DFT results

According to HSE12s, MnVSe3 (space group P21/m) has a largest spin moment on one atom of 4.232 μB.
At the hybrid DFT (HSE06) level, the magnesium lead zinc sulfide Mg2Pb2Zn3S7 (space group Cm, #8) (in the Mg2Cd2Zn3S7 lattice) shows a calculated band gap of 2.76 eV.
According to DFT-PBEsol, In4Al2P5As (space group P3m1, #156) has a volume of 24.1 Å³/atom.
According to DFT-PBEsol, Lu2PBi (space group P4/nmm, #129) (remark: without LO-TO splitting) has a highest zone-center phonon frequency of 331 cm-1.